DFT results

Compound & Symmetry & Case & Theory & Remark & Result \\
\hline
GaBP2 & P-4m2 & (110) biaxial strain, ε = +1.2% & GW (G0W0 from PBE) & - & computed bandgap 0.98 eV \\
SrHfIrAl & F-43m & - & r2SCAN meta-GGA & - & formation energy from the elements -0.20 eV atom⁻¹ \\
BiTaO4 & I41/a & - & MACE-MPA-0 (machine-learned potential) & - & formation energy from the elements -2.38 eV atom⁻¹ \\
YCu3Al2 & P6/mmm & - & DFT (PBEsol) & without LO-TO splitting & highest Γ-point phonon frequency 357 cm^-1 \\